Calculated properties

r2SCAN+rVV10 run on CaLa4O2N3 (R-3m), (0001) surface finished: surface energy γ = 1.39 J/m²
r2SCAN+rVV10 run on Y2NiSb2 (I-42d, tetragonal), (100) slab, no spin finished: surface energy γ = 1.10 J/m²
DFT (r2SCAN) run on YHf2ZrN5 (Cmcm, orthorhombic), (131) slab finished: surface energy γ = 1.74 J/m²
DFT (r2SCAN) run on Fe22GaB6 (F-43m, cubic), (111) slab finished: surface energy γ = 2.37 J/m²
DFT (r2SCAN) run on LiCuGaAlS4 (I-4), (110) surface finished: surface energy γ = 0.62 J/m²
DFT (r2SCAN) run on TiSi39C40 (Pm, monoclinic), (001) slab (remark: may be polar) finished: surface energy γ = 3.95 J/m²
r2SCAN+rVV10 run on In5Bi3O (I4/mcm, tetragonal), (103) slab (remark: perhaps lowered by a distortion) finished: surface energy γ = 0.50 J/m²
DFT (r2SCAN) run on Zr2MnGe2 (P4/mbm, tetragonal), (310) slab finished: surface energy γ = 1.59 J/m²
DFT (r2SCAN) run on CsRbSn2O3 (R-3m, rhombohedral), (0001) slab finished: surface energy γ = 0.22 J/m²
DFT (r2SCAN) run on CaAu3Cd2 (P6_3/mmc, hexagonal), (0001) slab, another cut finished: surface energy γ = 0.72 J/m²
r2SCAN+D4 run on BSCl (P-3m1, trigonal), (0001) slab finished: surface energy γ = 0.12 J/m²
r2SCAN+rVV10 run on TaMo2Te5I (Pmmn, orthorhombic), (031) slab (remark: perhaps lowered by a distortion) finished: surface energy γ = 0.26 J/m²
DFT (r2SCAN) run on Ti4Co7Si4 (P-43m, cubic), (111) slab finished: surface energy γ = 2.48 J/m²
DFT (r2SCAN) run on Heusler Au2HfIn, (211) slab finished: surface energy γ = 1.19 J/m²
DFT (r2SCAN) run on NaCaNd3GeS4 (Cm, monoclinic), (010) slab finished: surface energy γ = 0.57 J/m²
DFT (r2SCAN) run on 211 MAX phase Hf2AlC, (10-11) slab finished: surface energy γ = 2.18 J/m²